Within GGA-PBEsol, the Σ49 (853)[-111] symmetric tilt grain boundary in fcc Al (remark: not checked against measurements) is found to have a work of separation of 1.72 J/m².